Simulation summary

HSE gives the (010) surface of BaPbHgO2Br2 (Cm) (8.2 Å film) an ionization potential (IP) of 5.91 eV.
TASK gives the (010) surface of GaAlN2 (Pna21) (15.7 Å film) an ionization potential (IP) of 5.92 eV.
GGA-PBEsol gives a (11-20)-oriented surface of CsO3Br (R3m, No. 160) (9.7 Å film) an ionization potential (IP) of 6.62 eV.
GGA-PBEsol predicts that a neutral carbon vacancy in a sheet of CoC4N2H4Cl2 (26-atom cell) (remark: doubtful) has an ionization potential (IP) of 4.96 eV.
mBEEF gives a (110)-cut slab of ZrO2 (zirconium oxide) (about 7 Å thick, with S for the outermost O) an ionization potential (IP) of 4.19 eV.
r²SCAN gives a (110)-oriented surface of MgCuP (magnesium copper phosphide) (F-43m, No. 216) (6.1 Å film) an ionization potential (IP) of 3.86 eV.
EV93 gives a (100)-oriented surface of Mg3SSe2 (Immm, No. 71) (9.5 Å film) an ionization potential (IP) of 4.56 eV.
r²SCAN gives the (010) surface of Pb2Cd2SnSe5 (R-3m) (8.4 Å film) an ionization potential (IP) of 4.81 eV.